Calculated properties

K2Zn3Se4 (Ibam)
functional: an independent-particle absorption spectrum (r²SCAN, shifted to HSE06's gap)
theoretical height of the onset of absorption above the band gap: 0.11 eV

Fe₉O₁₀ (P-1), gap: own, wavelength: 633, thickness: 200
functional: r²SCAN+U
theoretical height of the onset of absorption above the band gap: 0.13 eV
refractive index at 633 nm: 2.12
birefringence at 633 nm: 0.678

orthorhombic LaGaO₃ (Pnma)
functional: an independent-particle absorption spectrum (r²SCAN, shifted to HSE06's gap)
theoretical height of the onset of absorption above the band gap: 0.16 eV
birefringence at 589 nm: 0.027
refractive index at 589 nm: 2.09

Ti(SeO₃)₂ (P2₁/c), gap: HSE06, wavelength: 589, thickness: 500
functional: an independent-particle absorption spectrum (r²SCAN, shifted to HSE06's gap)
theoretical height of the onset of absorption above the band gap: 0.15 eV
refractive index at 589 nm: 2.10
birefringence at 589 nm: 0.209

Cs₂Te₂ (Pbam), gap: HSE06, wavelength: 589, thickness: 500
functional: an independent-particle absorption spectrum (r²SCAN, shifted to HSE06's gap)
theoretical height of the onset of absorption above the band gap: 0.43 eV
refractive index at 589 nm: 2.60
birefringence at 589 nm: 0.799

Ag₂InBS₄ (I-4), gap: HSE06, wavelength: 248, thickness: 500
functional: an independent-particle absorption spectrum (r²SCAN, shifted to HSE06's gap)
theoretical height of the onset of absorption above the band gap: 0.33 eV
refractive index at 248 nm: 2.44
birefringence at 248 nm: 0.096

Y2Ge2O7 (P43212)
functional: an independent-particle absorption spectrum (r²SCAN, shifted to HSE06's gap)
theoretical height of the onset of absorption above the band gap: 0.05 eV
birefringence at 589 nm: 0.020
refractive index at 589 nm: 1.84
experimental value: refractive index = 1.84

KYGe₂O₆ (C2/c)
functional: an independent-particle absorption spectrum (r²SCAN, shifted to HSE06's gap)
theoretical height of the onset of absorption above the band gap: 0.32 eV
birefringence at 589 nm: 0.037
refractive index at 589 nm: 1.74